{"formula": "LuScB2O6", "sg": "R-3", "case": "on the lattice of LuAlB2O6", "xc": "HSE06", "theoretical band gap [eV]": 7.03}
{"formula": "Pb2HfO4", "sg": "P4_2/mbc", "xc": "HSE06", "theoretical band gap [eV]": 3.27}
{"formula": "In2Al2N3P", "sg": "Cm", "case": "+1.5% uniaxial strain along [001]", "xc": "LDA", "theoretical band gap [eV]": 0.00}
{"formula": "ZnTaPt2", "sg": "Pmm2", "xc": "PBEsol", "volume [Å³ per atom]": 15.3}